{"formula": "cubic Gd2Ti2O7", "sg": "Fd-3m", "xc": "Meep, on r2SCAN with the gap of HSE06", "polarization extinction ratio (PER) of the wire grid at 365 nm [dB]": 0.2, "wire-grid transmittance T at λ = 365 nm [%]": 96}
{"formula": "tetragonal Sr3FeWO7", "sg": "I4mm", "xc": "r2SCAN+U", "mean atomic volume [Å3/atom]": 13.6}